compound & space group & theory & remark & result & lab value \\
\hline
ZnAl5 & P-6m2, hexagonal & PET-MAD-S 1.6 (machine-learned potential) & - & G_Hill 17.76 GPa; Hill-averaged Young's modulus 49.69 GPa; elastic modulus C11 129.1 GPa; elastic modulus C12 72.55 GPa; elastic modulus C13 50.49 GPa; elastic modulus C33 131.1 GPa & - \\
ordered ScTe0.5S0.5 & P63/mmc, hexagonal & MACE-MPA-0 (machine-learned potential) & - & G_Hill 50.84 GPa; Hill-averaged Young's modulus 124.7 GPa; elastic modulus C11 131.0 GPa; elastic modulus C12 42.72 GPa; elastic modulus C13 50.07 GPa; elastic modulus C33 136.9 GPa & - \\
NiMoGe & P-6m2, hexagonal & SevenNet-0 (machine-learned potential) & - & G_Hill 52.83 GPa; Hill-averaged Young's modulus 147.0 GPa; elastic modulus C11 291.5 GPa; elastic modulus C12 199.0 GPa; elastic modulus C13 184.4 GPa; elastic modulus C33 310.0 GPa & - \\
Cd2SrK2S4 & C2/m, monoclinic & MACE-MPA-0 (machine-learned potential) & - & G_Hill 10.02 GPa; Hill-averaged Young's modulus 26.04 GPa; Hill-averaged Poisson ratio 0.299; polycrystalline longitudinal sound velocity 3.234 km s⁻¹; polycrystalline transverse sound velocity 1.732 km s⁻¹; Θ_D (elastic) 188.2 K & - \\
ZrSiS & P4/nmm & DFT-PBEsol & - & G_Hill 91.34 GPa; Hill-averaged Young's modulus 224.7 GPa; elastic modulus C11 260.3 GPa; elastic modulus C12 90.63 GPa; elastic modulus C13 83.00 GPa; elastic modulus C33 219.0 GPa & - \\
GaAg2Sr & R-3m, rhombohedral & PET-OMAD-S (machine-learned potential) & - & G_Hill 20.73 GPa; Hill-averaged Young's modulus 53.74 GPa; Hill-averaged Poisson ratio 0.296; polycrystalline longitudinal sound velocity 3.296 km s⁻¹; polycrystalline transverse sound velocity 1.773 km s⁻¹; Θ_D (elastic) 205.8 K & - \\
B2PN & P-4m2 & MACE-MPA-0 (machine-learned potential) & doubtful: it relaxed to a cell whose proportions differ from the given one's by over 8% & G_Hill 89.44 GPa; Hill-averaged Young's modulus 227.6 GPa; elastic modulus C11 241.8 GPa; elastic modulus C12 58.35 GPa; elastic modulus C13 177.4 GPa; elastic modulus C33 376.5 GPa & - \\
AgCaP & P63/mmc, hexagonal & PET-OMAD-S (machine-learned potential) & - & G_Hill 36.28 GPa; Hill-averaged Young's modulus 91.96 GPa; Hill-averaged Poisson ratio 0.267; polycrystalline longitudinal sound velocity 4.818 km s⁻¹; polycrystalline transverse sound velocity 2.715 km s⁻¹; Θ_D (elastic) 330.6 K & - \\
MgSrS2O8 & P-3m1, trigonal & MACE-MPA-0 (machine-learned potential) & - & G_Hill 25.18 GPa; Hill-averaged Young's modulus 65.00 GPa; elastic modulus C11 109.2 GPa; elastic modulus C12 61.10 GPa; elastic modulus C13 22.50 GPa; elastic modulus C33 66.51 GPa & - \\
MgHgSi2As3P & P1 & PET-OMAD-S+D3(BJ) (machine-learned potential) & - & G_Hill 24.47 GPa; Hill-averaged Young's modulus 65.92 GPa; Hill-averaged Poisson ratio 0.347; polycrystalline longitudinal sound velocity 4.550 km s⁻¹; polycrystalline transverse sound velocity 2.202 km s⁻¹; Θ_D (elastic) 262.6 K & - \\
CuSiP2 & I-42d, tetragonal & PET-MAD-S 1.6 (machine-learned potential) & - & G_Hill 26.19 GPa; Hill-averaged Young's modulus 71.82 GPa; elastic modulus C11 113.0 GPa; elastic modulus C12 92.40 GPa; elastic modulus C13 75.76 GPa; elastic modulus C33 123.1 GPa & - \\
AgI & Fm-3m & DFT-PBEsol & - & G_Hill 13.95 GPa; Hill-averaged Young's modulus 38.10 GPa; elastic modulus C11 73.99 GPa; elastic modulus C12 33.59 GPa; elastic modulus C44 10.85 GPa; maximum zone-centre phonon frequency ω_max of the modelled cell 109.5 cm^-1 & AgI (wurtzite, P63mc): shear modulus = 4.39 GPa (298 K, Hill average of measured single-crystal constants, ultrasonic pulse); AgI (β, P63mc): Young's modulus = 12 GPa \\
GaAu2Mg & P4/mmm, tetragonal & PET-OMat-S (machine-learned potential) & - & G_Hill 14.72 GPa; Hill-averaged Young's modulus 41.73 GPa; elastic modulus C11 115.5 GPa; elastic modulus C12 56.02 GPa; elastic modulus C13 78.91 GPa; elastic modulus C33 103.0 GPa & - \\
MgH4O2I2 & C2/m, monoclinic & SevenNet-l3i5 (machine-learned potential) & - & G_Hill 3.54 GPa; Hill-averaged Young's modulus 9.94 GPa; Hill-averaged Poisson ratio 0.405; polycrystalline longitudinal sound velocity 2.743 km s⁻¹; polycrystalline transverse sound velocity 1.098 km s⁻¹; Θ_D (elastic) 137.0 K & - \\
RhCoF6 & R-3, rhombohedral & PET-OMat-S (machine-learned potential) & - & G_Hill 27.73 GPa; Hill-averaged Young's modulus 64.12 GPa; elastic modulus C11 58.55 GPa; elastic modulus C12 -1.45 GPa; elastic modulus C13 26.77 GPa; elastic modulus C33 81.70 GPa & - \\
rock-salt ScN & Fm-3m, cubic & DFT (r2SCAN) & - & G_Hill 168.4 GPa; Hill-averaged Young's modulus 400.0 GPa; elastic modulus C11 419.1 GPa; elastic modulus C12 110.1 GPa; elastic modulus C44 178.5 GPa & - \\